Lu/Ta co-substituted Pca2₁ ZrO2 (Lu on 6.25% of cation sites, Ta on 6.25% of cation sites), stress-free, one quasi-random Zr28Lu2Ta2O64 cell, single domain, axis 1 the long one and 3 along the polarization as counted from fluorite; DFT (LDA) (remark: not checked against measurements); piezoelectric modulus d33 -3.4 pm/V; piezoelectric modulus d31 -1.0 pm/V; piezoelectric modulus d32 -2.6 pm/V; piezoelectric modulus d15 -1.9 pm/V; piezoelectric modulus d24 9.2 pm/V; piezoelectric strain coefficient d33,f of a laterally clamped film, along c -4.67 pm/V
amorphous phase of In-Ga-Zn-O with 1:3:6 cation stoichiometry, Zn atom (neighbours O at 1.95, 2.00, 2.05 and 2.29 Å; nearest metal Ga at 2.75 Å; 1.85 Å from the defect) at an O vacancy (charge +1; the missing O was bonded to 1 Ga and 3 Zn; nearest metals Ga at 1.8 Å, Zn at 1.9 Å, Zn at 2.1 Å, Zn at 2.6 Å and Ga at 3.1 Å); LAK on r2SCAN geometries (remark: a learned potential made the glass; this form is never the stable one in HSE06); s-channel spin population in the atom's projector augmented-wave sphere 0.052 electrons; p contribution to the atom's net spin in its projector augmented-wave (PAW) sphere 0.046 electrons; on-site d spin population (PAW sphere) 0.005 electrons
reaction Ru(EtCp)(dmpd)(g) + 7 N2H4(g) → Ru(s) + 14 HCN(g) + 17 H2(g), dmpd: 2,4-dimethylpentadienyl; optB88-vdW//rev-vdW-DF2 (remark: this method missed its lab check, putting depositions too far uphill); electronic energy of reaction 16.09 eV; Gibbs free energy of reaction at 200 °C and 1 bar partial pressure of each gas -3.97 eV; Gibbs free energy of reaction at 300 °C and 1 bar partial pressure of each gas -7.19 eV; Gibbs free energy of reaction at 400 °C and 1 bar partial pressure of each gas -10.45 eV
amorphous SiO2 with 4.1 OH per nm², band of the antisymmetric C-H stretch of CH2 bonded to C and Si (mixed with the antisymmetric C-H stretch of CH2 bonded to two C; one mode per cell) at the reacting site after the step O-H* + Si(nPr)(OMe)3 → O-Si(nPr)(OMe)2* + MeOH, 1.5 nm² cell; DFT-PBEsol (remark: one small patch, and a learned potential made the glass; the product may have lower forms); average bond length for the stretching mode 1.109 Å
AlH3(N(CH3)3) adsorbed on Al/Ni-terminated NiAl(110) precovered with 1.8 (Cp) per nm², 1.64 nm² cell; rev-vdW-DF2 (remark: this method missed its lab check on clean surfaces); E_ad (negative = bound) -1.86 eV
H-covered In0.5Ga0.5P(001)-2×2, band of the symmetric P-H stretch of PH2 bonded to P (one mode per cell) at the reacting site after the step PH3(g) + H* → PH2* + H2(g) (at a surface P atom; with one H on each dimer), 1.3 nm² cell; DFT-PBEsol (remark: not checked against measurements; the product may have lower forms); infrared band strength per cell for out-of-plane polarisation 5.3 km/mol
4H-SiC(000-1):H (1 H per top C), etch step (*Si)3CH + HCl(g) → (*Si)2CH2 + *SiCl (HCl breaking the C-Si back bond), 0.98 nm² cell; HSE06-D3(BJ)//r2SCAN+rVV10 with a ωB97M-V cluster correction (remark: not checked against measurements; on the hexagonally stacked one of this polytype's two terraces); ΔE_ads prior to reaction (< 0 when bound) -0.18 eV
removal of NH2 from gaseous AlH(NH2) to leave AlH; B2GP-PLYP-D3(BJ)//ωB97X-D3(BJ) (remark: not checked against measurements); BDE at 0 K 3.10 eV
SiH2(NEt2)2 adsorbed on Mo(110), with half a layer of O in threefold hollows (2×1), coverage 0.55 per nm², intact; r2SCAN+rVV10 (remark: not checked against measurements; at best metastable, as a reacted form is lower in r2SCAN+rVV10); energy of adsorption, negative when adsorption is favorable -1.46 eV
gas-phase reaction PtF6 → PtF5 + F; ωB97M-V//PBE0-D3(BJ) (remark: not checked against measurements; the functionals disagree widely; spin-orbit coupling is treated only roughly); bond-breaking enthalpy at 298 K 183.4 kJ/mol; Gibbs free energy change of the reaction at 298 K and 1 bar 133 kJ/mol; Gibbs free energy change of the reaction at 500 K and 1 bar 99 kJ/mol; Gibbs free energy change of the reaction at 700 K and 1 bar 66 kJ/mol
clean Si(111)-(2×2) with adatoms, reaction SiH3CH3(g) → SiH2CH3* + H* (dissociative adsorption; SiH2CH3 goes to the Si rest atom and H to the Si adatom) at an adatom and the nearest rest atom (bare Si and bare Si), 1.54 nm² cell; RPBE//r2SCAN+rVV10 (remark: r2SCAN+rVV10 missed its lab check on barriers); transition-state energy relative to the adsorbed state 0.77 eV; transition-state energy relative to the separated reactants 0.90 eV; reverse reaction barrier 2.18 eV; overall energy barrier (largest rise from any state to a later one) 0.90 eV
AlMe2Cl adsorbed on amorphous HfO2 with 6.7 F per nm², coverage 0.84 per nm², intact; RPA+rSE@PBEsol//r2SCAN+rVV10 (remark: not checked against measurements; one small patch, and a learned potential made the glass; counts from the monomer, though the vapour can be largely dimers; the surface is metastable, as it has a lower form); energy of adsorption, negative when adsorption is favorable -1.99 eV
clean W(110) surface, HfCl4 adsorbed on a full inhibitor layer of N,N-dimethylaniline (bound by PhNMe2 → C8H10N* + ½ H2; 2.0 per nm²), less one molecule per cell,, 1.48 nm² cell, gas at 10 Pa; transition-state theory on r2SCAN+rVV10 (remark: not checked against measurements; with estimated vibrations); log10 of the equilibrium fractional coverage by the intact molecule at 250 °C, ignoring reactions 0.0
H-terminated Si(111) except at the reaction site, reaction CH3* + H* → CH4(g) (recombinative desorption) at two neighbouring top atoms (Si-CH3 and Ge-H), 1.15 nm² cell; HSE06-D3(BJ)//r2SCAN+rVV10 (remark: r2SCAN+rVV10 missed its lab check on barriers; a state with two lone dangling bonds may have a lower, spin-polarized form); activation energy barrier (E_a) 2.87 eV; reverse barrier from the adsorbed products 1.14 eV
Ga(OH)2(H2O)–NH2 + H2O (aqueous Ga–N cleavage, GaN cluster model), 3 further explicit waters, in pure water, hydrolysis; ωB97M-V/C-PCM//B3LYP-D4 (remark: this method missed its lab check; the change with temperature is unreliable; the metal has fewer neighbors than in many solids, so may react far more easily than its film; the metal may hold too few waters; ωB97M-V's barriers on metals are below measured ones); log10 of the Eyring rate constant per bond (s⁻¹) in pure water at 80 °C 5.7; log10 of the Eyring rate constant per bond (s⁻¹) in pure water at 160 °C 5.5
splitting of chemisorbed TiCl2 into adsorbed TiCl and a chlorine adatom on Al-terminated Al3Ti(110); rev-vdW-DF2 (remark: this method missed its lab check); energy barrier for the surface reaction from the adsorbed initial state 0.84 eV
Si(001)-(2×1):H with a single P atom directly beneath the reaction site, reaction H* + H* → H2(g) (recombinative desorption) at neighbouring atoms of two dimers in one row (Si-H and Si-H), 2.36 nm² cell; r2SCAN+rVV10 (remark: not checked against measurements); reaction energy with products at infinite separation 1.29 eV; reaction energy with products still adsorbed 1.26 eV; E_des of the gaseous product 0.04 eV
β-Si3N4, C_N-V_N associate, in its lowest form at each charge; DFT-HSE06 (remark: not checked against measurements); ΔE_f (q = 0) at a hydrostatic volume change ΔV/V_0 = -1.5% 2 meV; ΔE_f (q = 0) at a hydrostatic volume change ΔV/V_0 = +1.5% -22 meV; change in defect formation energy at -2% biaxial strain in the (001) plane for charge state 0 -135 meV; change in defect formation energy at +2% biaxial strain in the (001) plane for charge state 0 -80 meV; E_form(ε = -1%) − E_form(ε = 0), uniaxial σ ∥ [100], q = 0, lowest-energy orientation -15 meV; E_form(ε = +1%) − E_form(ε = 0), uniaxial σ ∥ [100], q = 0, lowest-energy orientation -1 meV
α-GaN, N_Ga center, charge +3, spin 1/2, about Cs symmetry, nucleus: Ga with 4 N at 1.94 to 1.96 Å, 4.73 Å from the atom with the most spin, mean of 2 alike; DFT-HSE06; Voronoi spin population of the atom 0.003 electrons; l = 1 component of the spin population in the atom's PAW sphere 0.003 electrons; integrated d spin density inside the atomic PAW sphere 0.001 electrons
the gas-phase reaction SiF3(OtBu) → SiF2(OtBu) + F; CCSD(T)//PBE0-D3(BJ); bond-breaking enthalpy at 298 K 689.5 kJ/mol
a free-standing (100) film of 8 cation layers cut from tetragonal (P42/nmc) Hf0.5Zr0.5O2, indexed on a 3.6 × 3.6 × 5.2 Å cell, Hf and Zr in alternate planes, at +3% biaxial strain, bare; r2SCAN+rVV10 (remark: not checked against measurements; it may have no barrier to the lower form; only metastable); mean d(M–O_2c) at the surface 1.98 Å; avg. Bader charge of surface O (CN = 2) -1.24 e; mean d(M–O_3c) at the surface 2.14 Å; avg. Bader charge of surface O (CN = 3) -1.34 e
gas-phase reaction Sc(NMe2)3 + H2O → Sc(NMe2)2(OH) + HNMe2; r2SCAN-D4//ωB97M-V (remark: not checked against measurements; the saddle lies below the separated products; the reactants first form a complex; the barrier from the reactants' complex may be much higher); apparent enthalpy barrier of the single step at 298 K, relative to infinitely separated reactants -92.3 kJ/mol
an O vacancy with added 2 H near the interface of amorphous Al2O3 on amorphous InGaZnO4, 0.7 Å into the amorphous InGaZnO4 from interface 2; DFT-r2SCAN (remark: one site in one model; a lower structure may be missing; the passivant doesn't stay bonded at the defect; an unsure charge correction; its depth differs with its charge; includes a wider rearrangement of the stack; not checked against measurements); E_b (positive = bound) vs. 2 isolated interstitial H atoms 4.7 Å into a-InGaZnO4, E_F at the VBM of a-InGaZnO4 -0.30 eV; H binding energy, positive when bound, referenced to 2 separate H_i 4.7 Å into a-InGaZnO4, E_F at mid-gap of a-InGaZnO4 -0.30 eV; BE (positive if bound) vs. 2 separate interstitial H 4.7 Å into a-InGaZnO4, E_F set at the a-InGaZnO4 CBM -0.30 eV
low-density amorphous InGaZnO4 (4.75 g/cm³), O atom (bonded to 1 Ga and 2 Zn at 1.81 to 1.99 Å), defect-free, quenched sample 3; r2SCAN with semicore states (remark: such values missed their lab check; a learned potential made the glass); ¹⁷O quadrupole coupling C_Q (eQV_zz/h) 5.64 MHz
ZrO2:Sc (Pca2₁, 6.25% cation-site substitution, 1.56% of O sites vacant for charge balance), (111) film at +2% biaxial strain, one quasi-random Zr30Sc2O63 cell, uniform polarization reversal with the polar and spacer layers swapping roles; DFT-PBEsol (remark: the same calculation in r2SCAN+rVV10 missed its lab check; real films switch at far lower fields); homogeneous-switching coercive field from the path's steepest slope, forward 5.2 MV/cm; intrinsic coercive field from max. dE/dP along the path, backward switching 4.4 MV/cm
gas-phase reaction ReCp(CO)2(NMe3) → ReCp(CO)2 + NMe3; a collision-limit estimate on CCSD(T)//PBE0-D3(BJ) (remark: not checked against measurements); log10 of an upper bound on the high-pressure rate constant in s⁻¹ at 200 °C -1.0; log10 of an upper bound on the high-pressure rate constant in s⁻¹ at 300 °C 2.5; log10 of an upper bound on the high-pressure rate constant in s⁻¹ at 400 °C 5.0
reactant complex of the gas-phase ligand exchange Al(CH3CH(CH3)O)(CH3)2 + BH3 → AlH(CH3)2 + BH2OCH(CH3)2, singlet; PW6B95-D3(BJ)//ωB97X-D3(BJ) (remark: not checked against measurements); enthalpy at 298 K with respect to the infinitely separated reactants -134.9 kJ/mol
clean Si(001)-2×1, with its top layer of As, reaction In (adatom) + As (top layer) → In (top layer) + As (adatom) (incorporation of an adatom), 2.36 nm² cell; RPBE//r2SCAN+rVV10 (remark: not checked against measurements); reaction energy for incorporation (negative = exothermic) 0.72 eV
gas-phase formation of SnCl3I and AlClI2 from SnCl4 and AlI3 via ligand exchange; r2SCAN-D4//ωB97X-D3(BJ) (remark: not checked against measurements); ΔH of reaction at 298 K -33.6 kJ/mol
structurally amorphous Mo54Si36O10, melt-quenched, atoms at rest; PBEsol + Kubo-Greenwood (remark: the same calculation in r2SCAN missed its lab check on glasses; a learned potential made the glass); residual electrical resistivity ρ_res 188 μΩ cm
TiTaN2 (I4_1/amd, #141), Al_i center, an ordered alloy; DFT-r2SCAN (remark: not checked against measurements); dissolution energy of Al, referenced to bulk Al 7.63 eV
the gas-phase reaction AlMe2(NEt2) → AlMe2 + NEt2; a collision-limit estimate on r2SCAN-D4//PBE0-D3(BJ) (remark: not checked against measurements); log10 of an upper bound on the high-pressure rate constant in s⁻¹ at 200 °C -20.3; log10 of an upper bound on the high-pressure rate constant in s⁻¹ at 300 °C -13.3; log10 of an upper bound on the high-pressure rate constant in s⁻¹ at 400 °C -8.5